Simulation summary

Compound & Symmetry & Theory & Volume per atom [A^3/atom] \\
\hline
Co$_{2}$LaB$_{2}$ & I4/mmm, tetragonal & r2SCAN & 13.2 \\
ZrSeS & P2$_{1}$/m, monoclinic & r2SCAN+rVV10 & 24.4 \\
ZnTbTlTe$_{3}$ & Cmcm, orthorhombic & r2SCANh & 32.7 \\
Sn$_{3}$Bi$_{2}$Se$_{6}$ & R$\bar{3}$m, rhombohedral & r2SCAN+rVV10 & 27.9 \\